crystal & system & method & remark & result \\
\hline
amorphous ZrO2 & reaction Zr-O + CH3OH → Zr-OCH3 + H-O of one molecule with one Zr-O bond, lowest found in a search over such bonds & r2SCAN on r2SCAN+rVV10 geometries & the same calculation in r2SCAN+rVV10 missed its lab check on reaction energies; a learned potential made the glass; the search is unsure in glasses with a metal; the attacked bond doesn't fully break & reaction energy (from the free gas and the empty glass, negative if favourable) 0.20 eV \\
amorphous In-Ga-Zn-O (In:Ga:Zn = 1:1:4) & In atom (bonded to 5 O; to 6 O without the defect; 2.41 Å from the defect) at an O vacancy (charge 0; the missing O was bonded to 1 In and 3 Zn; nearest metals Zn at 1.5 Å, Zn at 1.6 Å, Zn at 1.6 Å, In at 2.4 Å and Zn at 3.6 Å) & r²SCAN & not checked against measurements; a learned potential made the glass; with the core hole its sign may differ & initial-state In 1s binding-energy shift (relative to its element's mean in the defect-free film) -0.23 eV; initial-state In 1s binding-energy shift (relative to the same atom without the defect) 0.43 eV \\